Calculations on Zr8O (#164) with r2SCAN yield an atomic volume of 21 A^3/atom.